DFT results

## clean AlN(10-10), reaction B(C2H5)3(g) → B(C2H5)2* + C2H5* (dissociative adsorption; B(C2H5)2 goes to the N atom and C2H5 to the Al atom) at two top atoms that face each other across a trough (bare Al and bare N), 1.23 nm² cell
transition-state theory on r2SCAN+rVV10 results
remark: this method missed its lab check on barriers
log10 of the first-order rate constant in s⁻¹ for barrier crossing from the adsorbed state at 1100 °C: 12.3
log10 of the first-order rate constant in s⁻¹ for barrier crossing from the adsorbed state at 1350 °C: 12.4
log10 of the first-order rate constant in s⁻¹ for barrier crossing from the adsorbed state at 1600 °C: 12.6